{"formula": "Nb3Cr2 intermetallic", "sg": "P4/mmm, No. 123", "xc": "PET-OMat-S (machine-learned potential)", "cell volume per atom [Å3/atom]": 16}
{"formula": "Ga2SnTe", "sg": "I-42d", "case": "-1.5% uniaxial strain along [100]", "xc": "HSE06", "calculated direct band gap [eV]": 0.622}
{"formula": "Zr2CrN", "sg": "P63/mmc", "xc": "PBEsol", "remark": "not the ground state", "density of states N(E) averaged over approximately E_F ± 0.2 eV [states/eV per atom]": 0.607, "DOS spin polarization near E_F [%]": -0.03, "maximum local spin moment [Bohr magnetons]": 2.299}
{"formula": "Pb4Zn4Se2Te3S3", "sg": "Pm, No. 6", "xc": "PET-OMAD-S (machine-learned potential)", "remark": "doubtful: the cells may differ in a second way, such as a distortion that only some of them made, so their differences needn't come from the stated change", "cell volume per atom [Å3/atom]": 26}
{"formula": "calcium cerium palladium arsenide (CaCePd2As2)", "sg": "Pmma, No. 51", "case": "uniaxial strain ∥ [001]: -2.4%", "xc": "OFR2", "net spin moment [μB/atom]": 0.1}
{"formula": "InScGe2O7", "sg": "C2/m, No. 12", "case": "C2 configuration, 67% heteroatomic pairs", "xc": "r2SCAN", "E_f [eV atom⁻¹]": -2.3}
{"formula": "V5Ge", "sg": "Cmmm", "case": "+0.75% biaxial strain in the (100) plane", "xc": "r2SCAN", "cell volume per atom [Å3/atom]": 13}
{"formula": "PbP2O6F2", "sg": "P-3, No. 147", "xc": "rev-vdW-DF2", "E_f [eV atom⁻¹]": -2.0}
{"formula": "cadmium mercury selenide (Cd3Hg2Se5)", "sg": "Imm2, No. 44", "xc": "PET-OMAD-S (machine-learned potential)", "E_f [eV atom⁻¹]": -0.4}
{"formula": "3R-LaCuO2", "case": "+1.6% (10-10) biaxial strain, out-of-plane dimension fixed", "xc": "HSE06", "remark": "doubtful", "reciprocal of the direction-averaged inverse hole effective mass [m_0]": 2.764}
{"formula": "Hg2Ge2PAs3", "sg": "Pc, No. 7", "xc": "HSE06", "remark": "doubtful: it includes the strain energy of another functional's geometry", "configurational energy relative to the ordered C2 structure containing 50% unlike pairs [meV per atom]": 0.968}
{"formula": "Ag3Sn", "sg": "P63/mmc", "case": "+1.6% biaxial strain in the (10-10) plane", "xc": "r2SCAN", "calculated band gap [eV]": 0.0, "measured": "unstrained Ag3Sn (Pmmn): band gap 0 eV (a metal, no gap)"}